Computed values

According to GGA-PBEsol, LiBiS2 in P4/mmm (under biaxial strain of +1.5% in the (001) plane) has an average volume per atom of 21.7 Å³/atom.
At the WC level, TaCo2Al in P4/mmm shows a calculated Eg of 0.00 eV.